Simulation summary

PBE run on CoIrNi₂Cu₄ (Pm, No. 6), 1 + 1 superlattice finished: energy of formation = 0.05 eV per atom